Simulation summary

Crystal  System  Functional  Remark  E_ads before reaction (negative = bound) [eV]  Reaction energy with both reactants and products at infinite separation [eV]  Energy of the separated products relative to the separated reactants, at the best site found [eV]  pre-desorption reaction energy, from separated reactants to adsorbed products [eV]  Energy required to desorb the gaseous product [eV]
α-cristobalite SiO2(101) terminated by 4.9 non-geminal single silanol groups per nm²  reaction O-H* + SiH2I2 → O-SiH2I* + HI (first ligand exchange), 1.63 nm² cell  r2SCAN+rVV10  not checked against measurements  -0.50  -0.37  -0.45  -0.64  0.26